- C54 TiSi2 in Fddd, Rh on Ti's site: PBEsol (remark: not checked against measurements) change in formation energy at a hydrostatic volume change of -1.5% -59 meV, change in formation energy at a hydrostatic volume change of +1.5% 57 meV, change in formation energy at -2% biaxial strain in the (001) plane -185 meV, change in formation energy at +2% biaxial strain in the (001) plane 101 meV, change in formation energy at -1% strain under uniaxial stress along [100] -49 meV, change in formation energy at +1% strain under uniaxial stress along [100] 40 meV
- Ru(CF3C(O)CC(CF3)O) adsorbed on Ru(0001): optB88-vdW//rev-vdW-DF2 (remark: the same calculation in rev-vdW-DF2 missed its lab check) formation energy (against Ru(s), H2O(g), CH4(g), HF(g) and H2(g)) 9.19 eV
- InGaZnO4 in a low-density amorphous state at 5.53 g/cm³, O atom (bonded to 3 In and 1 Zn; 2.49 Å from the defect) at an O vacancy (charge +2; the missing O was bonded to 3 In and 1 Ga; nearest metals In at 1.7 Å, Ga at 2.5 Å, In at 2.5 Å, In at 2.6 Å and Zn at 3.0 Å): r²SCAN (remark: such values missed their lab check; a learned potential made the glass; includes a lasting rearrangement of the glass) quadrupole coupling C_Q of ¹⁷O 3.46 MHz, field-gradient asymmetry η 0.64
- the reaction IrF* → Ir* + F* on Ir(211) precovered with 5.5 F per nm², 1.09 nm² cell: optB88-vdW//rev-vdW-DF2 (remark: the same calculation in rev-vdW-DF2 missed its lab check on clean surfaces' barriers; the barrier may be too high, as the path starts above the reactants' lowest state) activation barrier from the adsorbed reactant 1.54 eV, energy of the transition state less that on the clean surface, both relative to the gas 1.51 eV
- amorphous Si3N4 with 4.3 NH2 and 4.3 NH per nm², trimethylaluminium adsorbed, 1.16 nm² cell: r2SCAN+rVV10 (remark: one patch of a glass that a learned potential made; the slab has a lower form) change in the cell's dipole moment on adsorption (positive if its positive end points outward) -0.60 e Å, zero-point correction to the adsorption energy 0.12 eV, harmonic entropy of adsorption (250 °C, 1 bar) -205 J/(mol K)
- zinc-blende-type AlN alloyed with In at a cation fraction of 16.7%, σ = 0, single SQS configuration, Al40In8N48: HSE06 on r2SCAN+rVV10 geometries (remark: not checked against measurements) highest filled level relative to the wurtzite phase's (aligned at the anions) -0.51 eV, lowest empty level relative to the wurtzite phase's (aligned at the anions) -0.07 eV
- one HCl molecule on free-standing monolayer h-BN with a ten-atom hole (two fused rings) whose 8 rim atoms each carry one H, the relaxed defect's two sides differ, and one is called the upper: HSE06-D3(BJ) on r2SCAN+rVV10 geometries (remark: r2SCAN+rVV10 missed its lab check on the few such cases measured; partly strain, at r2SCAN+rVV10's lattice constant) energy relative to the free gas (at the transition state for passing through) 0.304 eV, barrier to pass through the sheet from its physisorption well on the upper side 0.52 eV
- the reaction SiF* → F* + Si* on Mo(321): rev-vdW-DF2 F-Si distance in the transition state (breaking bond) 2.03 Å, magnitude of the transition state's imaginary frequency (rigid slab) 176 cm-1, net Bader charge on the adsorbate in the transition state -0.74 e, zero-point correction to the forward barrier -0.03 eV